First-principles data

- amorphous multicomponent oxide with In, Ga and Zn cations in a mole ratio of 4:2:3, Ga atom (bonded to 4 O at 1.81 to 1.87 Å) (the higher in coupling of 2 such), defect-free, melt-quenched sample 1: LAK on r²SCAN geometries (remark: such values missed their lab check; a learned potential made the glass) NQCC C_Q for Ga-71 12.9 MHz
- amorphous InGaZnO4, In atom (bonded to 5 O; 2.52 Å from the defect) at an O vacancy holding one H (charge +1; as H on metal; the missing O was bonded to 3 In and 1 Zn; nearest metals Zn at 2.1 Å, In at 2.1 Å, In at 2.6 Å, In at 2.8 Å and Ga at 3.0 Å): LAK on r²SCAN geometries (remark: such values missed their lab check, which had only other elements; a learned potential made the glass; the structure isn't a minimum in HSE06) ¹¹⁵In C_Q -312 MHz
- amorphous HfO2 with 6.7×10¹⁴ OH/cm², reaction OH* + Si(nBu)(OH)3 → C4H11O3Si* + H2O (Si(nBu)(OH)3 = butyltrihydroxysilane), 1.19 nm² surface unit cell, gas-phase pressure of 10 Pa: transition-state theory on r²SCAN+rVV10 (remark: this method missed its lab check on sticking probabilities; a lower path may exist; one patch of a glass that a learned potential made; with estimated vibrations) log10 of the net rate per site in s⁻¹ at 150 °C, ignoring competing reactions 4.3, log10 of the net rate per site in s⁻¹ at 250 °C, ignoring competing reactions 4.3, log10 of the net rate per site in s⁻¹ at 350 °C, ignoring competing reactions 4.3, log10 of the net rate per site in s⁻¹ at 450 °C, ignoring competing reactions 4.2
- a-SiO2, 1.4 free OH per square nanometre, ligand transfer O* + Hacac → O-H* + acac*, which hands acac to a top Si atom (originally bonded to 4 O), 1.45 nm² slab cell: RPBE//r²SCAN+rVV10 (remark: not checked against measurements; one patch of a glass that a learned potential made; the site is in a strained three-membered ring; the surface is metastable, as it has a lower form) ΔE_ads before reaction (negative if bound) -0.38 eV, reaction energy from the separated reactants to the product 0.02 eV, reaction energy (from the separated reactants to the product, in the surface's lowest form found) -0.20 eV
- bare Ru(0001), reaction CoCp(CO)2 → C7H4CoO2* + H* (by C-H scission; CoCp(CO)2 = dicarbonyl(cyclopentadienyl)cobalt) at a full inhibitor layer of bis(dimethylamino)dimethylsilane (bound by SiMe2(NMe2)2 → SiC6H17N2* + ½ H2; 1.9 per nm²), 1.57 nm² cell: r²SCAN+rVV10 (remark: an unconfirmed saddle; the inhibitors move aside, over an unknown barrier) transition-state Bader charge of the reacting Ru atom 0.08 e, transition-state Bader charge of the reacting C atom -0.29 e, transition-state Bader charge of the reacting H atom -0.04 e
- beta-Si3N4, Si-O pair (Si_N–O_i), charge 0, spin 1/2, on the N site with 3 Si at a mean 1.74 Å, about C1 symmetry, nucleus: Si with 4 N at 1.72 to 1.82 Å, 3.0 Å from the atom with the most spin: HSE (remark: this charge is never the stable one; the isotropic part lacks core polarization) ²⁹Si A-tensor principal component of least magnitude -18.4 MHz, middle principal silicon-29 HFC value by magnitude -18.9 MHz, largest-magnitude principal component of A(²⁹Si) -20.6 MHz
- Si(100)-(2×1), with one H on each dimer atom, C atom (in C2H5; bonded to 2 H and C, and to Si of the surface) of reacted C2H4 (turned into C2H5 (with H from the slab, on Si)), coverage 0.85 per nm²: r²SCAN ΔSCF on r²SCAN+rVV10 geometries (remark: other products may be lower) C 1s core-electron binding energy (CEBE) from the adsorbate-free substrate's vacuum level on a scale anchored to one measured line 288.77 eV
- amorphous multicomponent oxide with In, Ga and Zn cations in a mole ratio of 1:4:1, Ga atom (bonded to 4 O; 2.43 Å from the defect) at interstitial H (charge -1; as a hydroxyl; nearest metals Ga at 2.4 Å, Zn at 2.6 Å, In at 2.8 Å, In at 2.9 Å and Ga at 3.2 Å): r²SCAN (remark: not checked against measurements; a learned potential made the glass; metals trap two of the electrons, and in HSE06 such forms are almost never as stable as charge +1; without the cell's charged background, about 0.2 eV higher per unit of positive charge; with the core hole its sign may differ) Ga 1s XPS binding energy shift (initial-state approximation) referenced to the mean of all Ga sites in the defect-free film -0.45 eV, Ga 1s binding energy shift in the initial-state approximation, relative to the same atom without the defect 0.08 eV
- hydroxylated monoclinic ZrO2(-111), with 4.5 bridging OH per nm², reaction Ru(tmm)(CO)3 → Ru(tmm)(CO)2* + CO (Ru(tmm)(CO)3 = tricarbonyl(trimethylenemethane)ruthenium) at a full inhibitor layer of butanethiol (bound by BuSH + OH* → C4H9S* + H2O; 3.0 per nm²), less one molecule per cell,, 1.33 nm² cell: r²SCAN+rVV10 (remark: not checked against measurements; other bonds change too) reaction energy with the products still adsorbed, referenced to the separated reactants 0.18 eV, reaction energy from the separated reactants to the separated products 0.60 eV